When a surface Pd atom (bonded to 9 Pd, and to N of the adsorbate; 0.1 Å above the adsorbate-free surface's top heavy atom) beside intact adsorbed pyridine on bare Pd(111) (coverage 0.95 per nm²) is calculated with r²SCAN on r²SCAN+rVV10 geometries, the Pd Bader charge (ground state) is 0.14 e and the QTAIM charge of Pd in the presence of the core hole, including the hole's charge is 0.29 e.